Computed values

Calculations on MgSSe (Cm, monoclinic) with DFT-PBEsol (remark: doubtful: it relaxed to a cell whose proportions differ from the given one's by over 8%) yield a volume of 22.4 Å³/atom.